Within r2SCAN+U, O₆Pb₂TiV [#107] is found to have an electron effective mass in the ab plane of 3.6 m0 and a m_e* along c of 31 m0.